First-principles data

Compound  Space group  Theory  Density of states within about 0.4 eV of the Fermi level [states/eV per atom]
Ru₂Co₃Si₁₀  #166  DFT-PBEsol  0.397